Calculated properties

HSE run on Pt5Cu7 (C2/m), (010) facet, 8.1 Å thick film (remark: doubtful: it includes the strain energy of another functional's geometry) finished: E_surf = 1.60 J/m^2
r²SCAN+rVV10 run on Sr2In2O5 (C2/m), (100) facet, 9.6 Å thick film finished: E_surf = 0.84 J/m^2
GGA-PBEsol run on MgZn6Ga2 (Immm), (010) facet, 14.9 Å thick film finished: E_surf = 0.99 J/m^2
r²SCAN run on CsRbPdSe2 (Imm2), (100) surface, 15.3 Å film finished: E_surf = 0.65 J/m^2
GGA-PBEsol run on In2AlN2As (Imm2), (100) facet, 5.5 Å thick film finished: E_surf = 1.06 J/m^2
DFT-LDA run on Ti3Nb2Al2 (R-3m), (0001) surface, 13.3 Å film (remark: doubtful: it includes the strain energy of another functional's geometry) finished: E_surf = 2.69 J/m^2
GGA-PBEsol run on Fe4Co3PtNi2 (Amm2), (010) facet, 5.4 Å thick film finished: E_surf = 2.74 J/m^2
r²SCAN run on W5Mo4 (C2/m), (100) facet, 9.4 Å thick film finished: E_surf = 4.07 J/m^2
rMS-RPBEl run on BaZn2Al (R3m), (11-20) facet, 8.7 Å thick film (remark: doubtful: it includes the strain energy of another functional's geometry) finished: E_surf = 0.57 J/m^2
PET-OMat-S (machine-learned potential) run on Ti3Rh2Pt2 (C2/m), (001) surface, 12.6 Å film finished: E_surf = 1.84 J/m^2
GGA-PBEsol run on Sc2GeTe4 (P-1), (001) facet, 6.4 Å thick film finished: E_surf = 0.54 J/m^2
r²SCAN+D4 run on NaMgSb (P4/nmm), (101) facet, 11.8 Å thick film (remark: doubtful: it includes the strain energy of another functional's geometry) finished: E_surf = 0.74 J/m^2
HSE run on CaIr2Sn2 (P4/nmm), (110) facet, 4.4 Å thick film (remark: doubtful: it includes the strain energy of another functional's geometry) finished: E_surf = 0.93 J/m^2
vdW-DF3-opt2 run on LaPdPb (P-62m), (10-10) surface, 6.7 Å film (remark: doubtful: it includes the strain energy of another functional's geometry) finished: E_surf = 1.17 J/m^2
GAM run on Pb3Sn2Se5 (Immm), (001) facet, 10.7 Å thick film (remark: doubtful: it includes the strain energy of another functional's geometry) finished: E_surf = 0.28 J/m^2
HSE run on Li2ZrF6 (P-31m), (11-20) surface, 10.0 Å film finished: E_surf = 0.68 J/m^2
rMS-RPBEl run on NiSnSb (R-3m), (0001) facet, 21.1 Å thick film finished: E_surf = 0.39 J/m^2
HSE12s run on distrontium diphosphate (C2/m), (110) facet, 5.7 Å thick film (remark: doubtful: it includes the strain energy of another functional's geometry) finished: E_surf = 0.67 J/m^2
vdW-DF2 run on Ag6Al (C2/m), (001) facet, 12.6 Å thick film (remark: doubtful: it includes the strain energy of another functional's geometry) finished: E_surf = 0.75 J/m^2
BLYP run on K2AgCoH6 (P-3m1), (11-20) surface, 8.4 Å film (remark: doubtful: it includes the strain energy of another functional's geometry) finished: E_surf = 0.26 J/m^2
HISS run on BaZnO2 (Pna21), (100) surface, 6.3 Å film (remark: doubtful: it includes the strain energy of another functional's geometry) finished: E_surf = 0.48 J/m^2
HISS run on Mg4NiCu2 (R-3m), (0001) surface, 14.0 Å film (remark: doubtful: it includes the strain energy of another functional's geometry) finished: E_surf = 0.82 J/m^2
PET-OMAD-S (machine-learned potential) run on Mg4Rh5Ge (P4/mmm), (110) facet, 6.5 Å thick film finished: E_surf = 1.57 J/m^2
GGA-PBEsol run on ordered InP0.75Sb0.25 (R3m), (11-20) facet, 10.7 Å thick film finished: E_surf = 0.53 J/m^2
rev-vdW-DF2 run on Y3PtIn3Sn2 (P-62m), (10-10) surface, 13.0 Å film (remark: doubtful: it includes the strain energy of another functional's geometry) finished: E_surf = 0.76 J/m^2
GGA-PBEsol run on indium metal (P63/m), (0001) facet, 9.8 Å thick film finished: E_surf = 0.45 J/m^2 [experiment: In (phase not stated): mean surface energy 0.674 J/m² (high temperature, printed temperature unit doubtful)]
HSE run on Sc2Ge (P4/nmm), (100) surface, 10.1 Å film (remark: doubtful: it includes the strain energy of another functional's geometry) finished: E_surf = 1.39 J/m^2
optB86b-vdW run on SrMg2PtGe (I4mm), (100) facet, 4.4 Å thick film (remark: doubtful: it includes the strain energy of another functional's geometry) finished: E_surf = 1.05 J/m^2
PET-OMAD-S (machine-learned potential) run on MgCuAs (P63mc), (11-20) facet, 6.1 Å thick film finished: E_surf = 0.88 J/m^2
GGA-PBEsol run on TaNb2W2Si10 (Fmmm), (010) facet, 8.0 Å thick film finished: E_surf = 2.35 J/m^2
r²SCAN run on YRh2Zn4 (P42/mnm), (100) facet, 14.7 Å thick film finished: E_surf = 1.64 J/m^2
PET-MAD-S 1.6 (machine-learned potential) run on ZrZn2Sb (I-4m2), (100) facet, 6.0 Å thick film finished: E_surf = 1.19 J/m^2